First-principles data

α-BaHfP₂O₈
functional: HSE06
atomic volume: 15.1 Å³ per atom